Simulation summary

At the r2SCAN level, Ce2CuAgO2S2 (space group P21/m) shows a density of states within about 0.4 eV of the Fermi energy of 0.745 states/eV per atom, a spin polarization ratio near the Fermi energy of 81.66 % and a max. atomic spin moment ms of 0.829 Bohr magnetons.
At the HISS level, ZnMoN₂ (space group P6̄m2) shows a density of states within about 0.4 eV of the Fermi energy of 0.255 states/eV per atom.
At the PBEsol level, CaPbCu₄O₆ (space group Pmm2) shows a density of states within about 0.4 eV of the Fermi energy of 0.320 states/eV per atom.
At the WC level, NbCo₂ (space group P6₃/mmc) shows a density of states within about 0.4 eV of the Fermi energy of 1.470 states/eV per atom, a spin polarization ratio near the Fermi energy of -5.34 % and a max. atomic spin moment ms of 0.484 Bohr magnetons.
At the LDA level, Zr₄MoN₃ (space group P6₃/mmc) shows a density of states within about 0.4 eV of the Fermi energy of 0.616 states/eV per atom.
According to WC, La4Y4SnGe3O2 (space group Amm2) has a density of states within about 0.4 eV of the Fermi energy of 0.777 states/eV per atom.
According to r2SCAN, NbCo₆Cu₅ (space group Cmmm) (constrained to the NbCo₆Al₅ lattice) has a density of states within about 0.4 eV of the Fermi energy of 0.877 states/eV per atom, a spin polarization ratio near the Fermi energy of -42.22 % and a max. atomic spin moment ms of 1.868 Bohr magnetons.
According to PBEsol, Ru₃Pt₂PdNi₆ (space group Pmm2) (constrained to the Fe₃Pt₂PdNi₆ lattice) has a density of states within about 0.4 eV of the Fermi energy of 1.593 states/eV per atom.
According to r2SCAN+D3(BJ), TiW3S4Se4 (space group P3m1) has a density of states within about 0.4 eV of the Fermi energy of 0.127 states/eV per atom, a shear modulus (VRH average) of 34.99 GPa, an E_VRH of 86.38 GPa, an elastic stiffness c11 of 204.1 GPa, an elastic stiffness c12 of 53.01 GPa and an elastic stiffness c13 of 10.17 GPa.
At the PBEsol level, V₃As₂ (space group P4/m) ((110) plane strained biaxially by -4.5%, remaining dimensions unchanged) shows a density of states within about 0.4 eV of the Fermi energy of 0.781 states/eV per atom, a spin polarization ratio near the Fermi energy of 4.26 %, a max. atomic spin moment ms of 0.375 Bohr magnetons and a mean in-plane normal stress in the tension-positive convention of -21.64 GPa.
At the SCAN+rVV10 level, Sr₂YO₃ (space group P3̄m1) (P3m1-type order, 17% pairs of dissimilar atoms) shows a density of states within about 0.4 eV of the Fermi energy of 0.188 states/eV per atom.
At the LDA level, TaWSSe₃ (space group P3̄m1) (at 8 GPa) shows a density of states within about 0.4 eV of the Fermi energy of 0.378 states/eV per atom.
At the r2SCAN level, YCrB₄ (space group Cmmm) shows a density of states within about 0.4 eV of the Fermi energy of 0.189 states/eV per atom.
At the PBEsol level, Hf₃Cr₂In₃ (space group Immm) (spin-restricted) shows a density of states within about 0.4 eV of the Fermi energy of 1.116 states/eV per atom and a ΔE vs. ferromagnetic start of 72.69 meV per Cr atom.
At the PBEsol level, Gd₆TaO₁₂ (space group R3̄) shows a density of states within about 0.4 eV of the Fermi energy of 0.260 states/eV per atom, a spin polarization ratio near the Fermi energy of 94.37 % and a max. atomic spin moment ms of 6.738 Bohr magnetons.
According to PBEsol, CrAg3Te4 (space group P-42m) has a density of states within about 0.4 eV of the Fermi energy of 0.518 states/eV per atom, a spin polarization ratio near the Fermi energy of 42.84 %, a max. atomic spin moment ms of 1.866 Bohr magnetons and an energy relative to the P4̄3m ordering of -15.34 meV atom⁻¹.
At the rev-vdW-DF2 level, MoVPt₂Te₈ (space group P2) shows a density of states within about 0.4 eV of the Fermi energy of 0.479 states/eV per atom, a spin polarization ratio near the Fermi energy of -1.97 % and a max. atomic spin moment ms of 0.798 Bohr magnetons.
According to PBEsol, NbW₃Se₇Te (space group P3m1) has a density of states within about 0.4 eV of the Fermi energy of 0.263 states/eV per atom.
According to PBEsol, SrPtPb (space group P213) (+1.5% biaxial strain in the (001) plane) has a density of states within about 0.4 eV of the Fermi energy of 0.525 states/eV per atom, an energy difference ΔE with respect to the unstrained lattice of 2.633 meV atom⁻¹ and a mean in-plane normal stress in the tension-positive convention of 0.977 GPa.
According to optB88-vdW, Ta₁₁Mo (space group Cmmm) has a density of states within about 0.4 eV of the Fermi energy of 1.239 states/eV per atom.
According to PBEsol, TaWNb₂Si₄As₄ (space group I4mm) (constrained to the TaWNb₂Si₄P₄ lattice) has a density of states within about 0.4 eV of the Fermi energy of 0.256 states/eV per atom, a shear modulus (VRH average) of 137.6 GPa, an E_VRH of 345.0 GPa, an elastic stiffness c11 of 472.5 GPa, an elastic stiffness c12 of 77.13 GPa and an elastic stiffness c13 of 137.9 GPa.
According to r2SCAN+rVV10, Pd₂AuTl (space group P4₂/mmc) (at 2 GPa) has a density of states within about 0.4 eV of the Fermi energy of 0.345 states/eV per atom.
At the r2SCAN level, Ba₂MnSe₄ (space group Fmmm) (-1% [100] uniaxial strain) (remark: not the ground state; doubtful: the average over energy may be far from the value at the Fermi level itself, and can even change the other way) shows a density of states within about 0.4 eV of the Fermi energy of 0.675 states/eV per atom.
At the rSCAN level, YRu₄Si₆ (space group I4̄2m) (-1.5% [110] uniaxial strain) shows a density of states within about 0.4 eV of the Fermi energy of 0.345 states/eV per atom.